According to DFT (PBEsol), HfZrO₄ (No. 59) has a mean electron effective mass of 0.89 m_e.